First-principles data

stepped (0001) surface of 4H-SiC (bilayer step height), all other surface sites capped by H, reaction AlCl3(g) → AlCl2* + Cl* (dissociative adsorption) at two neighbouring atoms of a step's edge (bare C and bare C), 2.62 nm² surface cell
functional: transition-state theory on rev-vdW-DF2//r2SCAN+rVV10
remark: r2SCAN+rVV10 missed its lab check on barriers; a higher saddle may lie on the way; a spin crossing wasn't calculated; the saddle covers only a later part of the step
log10(k/s⁻¹) from the start of the reaction path at 1100 °C: 11.7
log10(k/s⁻¹) from the start of the reaction path at 1350 °C: 11.9
log10(k/s⁻¹) from the start of the reaction path at 1600 °C: 11.9